Simulation summary

When K₄Mg₃MnF₁₂ (space group Im3̄m) is calculated with r2SCAN+U, the electron density of states mass is 0.34 m_e, the effective density of conduction states at 300 K is 4.9e+18 per cm³, the distance to the next conduction band of its spin is 2.94 eV, the distance to the conduction bottom of the other spin is 0.27 eV, the hole mass is 48 m_e and the hole density of states mass is 25 m_e.
We ran r2SCAN on Zn2HfO4 (space group C2/m) and found that its electron density of states mass is 0.37 m_e, its effective density of conduction states at 300 K is 5.6e+18 per cm³, its distance to the next conduction band is 1.52 eV, its hole mass is 1.6 m_e, its hole density of states mass is 1.5 m_e and its effective density of valence states at 300 K is 4.7e+19 per cm³.
When Na₃RhTi₂S₆ (space group C2/m) is calculated with r2SCAN, the electron density of states mass is 3.7 m_e, the effective density of conduction states at 300 K is 1.8e+20 per cm³, the distance to the next conduction band of its spin is 0.00 eV, the distance to the conduction bottom of the other spin is 0.20 eV, the hole mass is 1.4 m_e and the hole density of states mass is 1.2 m_e.
When Ba₂YPaO₆ (space group C2/m) is calculated with r2SCAN, the electron density of states mass is 37 m_e, the effective density of conduction states at 300 K is 5.6e+21 per cm³, the distance to the next conduction band is 0.45 eV, the hole mass is 1.6 m_e, the hole density of states mass is 4.7 m_e and the effective density of valence states at 300 K is 2.6e+20 per cm³.
When C₁₀H₁₈O₂ (space group C2) is calculated with r2SCAN+rVV10, the electron density of states mass is 5.3 m_e, the effective density of conduction states at 300 K is 3e+20 per cm³, the distance to the next conduction band is 0.03 eV, the hole mass is 19 m_e, the hole density of states mass is 16 m_e and the effective density of valence states at 300 K is 1.6e+21 per cm³.
When Zn₂Ti₃O₈ (space group R3̄m) is calculated with r2SCAN, the electron density of states mass is 0.90 m_e, the effective density of conduction states at 300 K is 2.1e+19 per cm³, the distance to the next conduction band is 0.09 eV, the hole mass is 2.1 m_e, the hole density of states mass is 4.5 m_e and the effective density of valence states at 300 K is 2.4e+20 per cm³.
We ran r2SCAN on CeCrS₃ (space group Pnma) and found that its electron density of states mass is 0.41 m_e, its effective density of conduction states at 300 K is 6.5e+18 per cm³, its distance to the next conduction band of its spin is 0.29 eV, its distance to the conduction bottom of the other spin is 0.08 eV, its hole mass is 6.6 m_e and its hole density of states mass is 7.2 m_e.
When Rb₂CeNpN₄ (space group P2/m) is calculated with r2SCAN, the electron density of states mass is 5.5 m_e, the effective density of conduction states at 300 K is 3.3e+20 per cm³, the distance to the next conduction band of its spin is 0.00 eV, the hole mass is 2.1 m_e, the hole density of states mass is 2.2 m_e and the effective density of valence states at 300 K is 8e+19 per cm³.
When NaAtO₂F₂ (space group Cmcm) is calculated with r2SCAN, the electron density of states mass is 3.0 m_e, the effective density of conduction states at 300 K is 1.3e+20 per cm³, the distance to the next conduction band is 0.10 eV, the hole mass is 2.3 m_e, the hole density of states mass is 15 m_e and the effective density of valence states at 300 K is 1.5e+21 per cm³.
We ran r2SCAN+U on MnHfF₆ (space group R3̄) and found that its electron density of states mass is 0.62 m_e, its effective density of conduction states at 300 K is 1.2e+19 per cm³, its distance to the next conduction band of its spin is 0.28 eV, its hole density of states mass is 31 m_e, its effective density of valence states at 300 K is 4.2e+21 per cm³ and its distance to the next valence band of its spin is 0.00 eV.
When Tl₂CuNiCl₆ (space group I4/mmm) is calculated with r2SCAN+U, the electron density of states mass is 8.0 m_e, the effective density of conduction states at 300 K is 5.7e+20 per cm³, the distance to the next conduction band of its spin is 1.29 eV, the hole mass is 1.8 m_e, the hole density of states mass is 8.5 m_e and the effective density of valence states at 300 K is 6.3e+20 per cm³.
We ran r2SCAN+U on Ba₆Y₂Co₄O₁₅ (space group P2/c) and found that its electron density of states mass is 12 m_e, its effective density of conduction states at 300 K is 1e+21 per cm³, its distance to the next conduction band of its spin is 0.00 eV, its hole density of states mass is 18 m_e, its effective density of valence states at 300 K is 1.9e+21 per cm³ and its distance to the next valence band of its spin is 0.00 eV.
We ran r2SCAN on KPdF₃ (space group Pm3̄m) and found that its electron density of states mass is 3.8 m_e, its effective density of conduction states at 300 K is 1.9e+20 per cm³, its distance to the next conduction band of its spin is 0.78 eV, its hole mass is 0.92 m_e, its hole density of states mass is 9.5 m_e and its effective density of valence states at 300 K is 7.3e+20 per cm³.
When CaTaWO₆ (space group P4₂nm) is calculated with r2SCAN+U, the electron density of states mass is 3.3 m_e, the effective density of conduction states at 300 K is 1.5e+20 per cm³, the distance to the next conduction band of its spin is 0.00 eV, the distance to the conduction bottom of the other spin is 0.37 eV, the hole mass is 12 m_e and the hole density of states mass is 11 m_e.
We ran r2SCAN on CrTiVS₄ (space group Cm) and found that its electron density of states mass is 3.4 m_e, its effective density of conduction states at 300 K is 1.6e+20 per cm³, its distance to the next conduction band of its spin is 0.13 eV, its hole mass is 1.8 m_e, its hole density of states mass is 2.9 m_e and its effective density of valence states at 300 K is 1.2e+20 per cm³.
We ran r2SCAN+rVV10 on C7H3NO4Zn (space group Pna21) and found that its electron density of states mass is 8.6 m_e, its effective density of conduction states at 300 K is 6.3e+20 per cm³, its distance to the next conduction band is 0.00 eV, its hole mass is 4.7 m_e, its hole density of states mass is 10 m_e and its effective density of valence states at 300 K is 8.3e+20 per cm³.